{"compound": "CaLaPd4Sn2", "space_group": "#187", "method": "DFT (r2SCAN)", "unscreened plasma energy of free electrons [eV]": 5.36, "least unscreened plasma energy over polarisations [eV]": 4.22, "lowest plasmon [eV]": 11.41, "plasmonic quality −ε1/ε2 at 633 nm": 0.42, "sunlight absorbed by an opaque piece [%]": 41, "daylight through a 10 nm film [%]": 48}
{"compound": "La6GeSe3S2", "space_group": "#12", "method": "r2SCAN+rVV10", "unscreened plasma energy of free electrons [eV]": 3.35, "least unscreened plasma energy over polarisations [eV]": 2.98, "lowest plasmon [eV]": 11.78, "sunlight absorbed by an opaque piece [%]": 56, "daylight through a 10 nm film [%]": 62, "width of hyperbolic range [eV]": 0.00}